Simulation summary

formula; system; functional; remark; result
otherwise H-passivated Si(110) surface; reaction CH3* + H* → CH4(g) (recombinative desorption) at two top atoms that surface each other across a trough (Ge-CH3 and Ge-H), A = 1.25 nm² per surface cell; transition-state theory on HSE06-D3(BJ)//r2SCAN+rVV10 with a CCSD(T) cluster correction; "r2SCAN+rVV10 missed its lab check on barriers; a state with two lone dangling bonds may have a lower, spin-polarized form"; "log10 k (s⁻¹) for barrier crossing from the initial state of the path, 400 °C -7.4; log10 k (s⁻¹) for barrier crossing from the initial state of the path, 600 °C -2.7; log10 k (s⁻¹) for barrier crossing from the initial state of the path, 800 °C 0.3; log10 k (s⁻¹) for barrier crossing from the initial state of the path, 1000 °C 2.3"
otherwise hydrogen-terminated Si(001) 2x1 surface with rebonded SB-type steps; reaction Si2H6(g) → SiH3* + SiH3* (dissociative adsorption) at two neighbouring rebonded atoms at a step's foot (bare Si and bare Si), A = 4.73 nm² per surface cell; transition-state theory on HSE06-D3(BJ)//r2SCAN+rVV10; r2SCAN+rVV10 missed its lab check on barriers; "log10 of the rate constant in s⁻¹ from the adsorbed state at 800 °C 10.7; log10 of the rate constant in s⁻¹ from the adsorbed state at 1000 °C 10.9"